Simulation summary

| Formula | Symmetry | Case | Functional | Remark | Result |
|---|---|---|---|---|---|
| amorphous phase of In-Ga-Zn-O with 3:1:1 cation stoichiometry | - | hydroxyl's O at an O vacancy holding two H (charge +2) | HSE06 ΔSCF on r2SCAN geometries | a learned potential made the glass | scatter (1σ) of the core-level O 1s binding-energy shift (over 4 sites) 0.66 eV |
| acetic acid adsorbed on amorphous SiO2 with 4.1 Si-CH3 per nm² | - | undissociated, 0.69 molecules/nm² | ωB97M-V//r2SCAN+rVV10 | not checked against measurements; one small patch, and a learned potential made the glass; at best metastable, as a reacted form is lower in r2SCAN+rVV10 | adsorption energy (negative if bound) -0.62 eV |
| clean C54 TiSi2(001) surface | - | surface Ti atom (bonded to H and 8 Si, and to C and Zn of the adsorbate; 0.1 Å above the adsorbate-free surface's top heavy atom; one of 2 alike) beside intact adsorbed ZnEt2, areal coverage of 0.64 per square nanometer | RPBE ΔSCF on r2SCAN+rVV10 geometries | its lab check passed, but had no case like this; the thin slab distorts; the surface is metastable, as it has a lower form; its calibration, in a metal, may not carry over | core-level Ti 2p3/2 binding energy (from the Fermi level, calibrated to one measured line) 454.06 eV |
| chlorine interstitial (Cl_i) in amorphous In-Zn oxide with In:Zn = 1:3 | - | Fermi level at the conduction band edge, relative to ½Cl2 | r2SCAN | a learned potential made the glass; not checked against measurements | standard deviation over sites of the formation energy (charge -1) 0.22 eV |
| amorphous In-Ga-Zn oxide (In:Ga:Zn = 1:4:1) | - | Ga atom (bonded to 5 O; 3.86 Å from the defect) at interstitial H (charge -1; as a hydroxyl; nearest metals Ga at 2.4 Å, Ga at 2.4 Å, Ga at 2.5 Å, In at 2.7 Å and In at 2.9 Å) | r2SCAN | not checked against measurements; a learned potential made the glass; metals trap two of the electrons, and in HSE06 such forms are almost never as stable as charge +1; includes a lasting rearrangement of the glass; without the cell's charged background, about 0.2 eV higher per unit of positive charge; with the core hole its sign may differ | initial-state Ga 1s binding-energy shift (relative to its element's mean in the defect-free film) 0.27 eV; initial-state Ga 1s binding-energy shift (relative to the same atom without the defect) -0.15 eV |
| Ir | Fm-3m | Br trapped at a vacancy | PBEsol on rescaled r2SCAN geometries | not checked against measurements; the small cell strains the interstitial, raising its energy | log10 of the vacancies per host atom needed to trap half of the Br (100 °C) -117.2; log10 of the vacancies per host atom needed to trap half of the Br (400 °C) -65.9; log10 of the vacancies per host atom needed to trap half of the Br (800 °C) -42.1 |
| an O vacancy in amorphous Ga-Zn oxide (Ga:Zn = 1:2) | - | 156-atom sample no. 2 | r2SCAN + transition-state theory | a learned potential made the glass; not checked against measurements; corrected for the glass's own relaxation | log10 of the defect's diffusivity in cm²/s (at 100 °C, Fermi level at the conduction band minimum, with trapping at charge 0) -26.3; log10 of the defect's diffusivity in cm²/s (at 200 °C, Fermi level at the conduction band minimum, with trapping at charge 0) -21.2; log10 of the defect's diffusivity in cm²/s (at 300 °C, Fermi level at the conduction band minimum, with trapping at charge 0) -17.9; log10 of the defect's diffusivity in cm²/s (at 400 °C, Fermi level at the conduction band minimum, with trapping at charge 0) -15.5 |
| H-passivated Si(001)-(2×1) with +3.0% biaxial in-plane strain | - | reaction Si2H6(g) + H* → SiH3* + SiH4(g) (exchange with a surface group; the molecule's Si atom gives one of its own H atoms to the leaving group, and takes the surface's) at a surface Si atom, 2.51 nm² surface cell | r2SCAN+rVV10 | - | Si-Si distance at the transition state (a bond that the reaction forms) 3.29 Å; Si-H distance at the transition state (a bond that the reaction forms, shorter of two) 1.55 Å; Si-H distance at the transition state (a bond that the reaction forms, longer of two) 2.20 Å; Si-Si distance at the transition state (a bond that the reaction breaks) 2.72 Å; Si-H distance at the transition state (a bond that the reaction breaks, shorter of two) 1.51 Å; Si-H distance at the transition state (a bond that the reaction breaks, longer of two) 1.82 Å |